With rev-vdW-DF2//r2SCAN+rVV10, we obtain for the WCl5 adsorption complex on an amorphous SiO2 surface carrying Si-CH3 groups (4.1 groups/nm²) (not dissociated, surface concentration 0.69E14 cm-2) (remark: not checked against measurements; one small patch, and a learned potential made the glass) an E_slab+ads − E_slab − E_ads,free of -0.45 eV.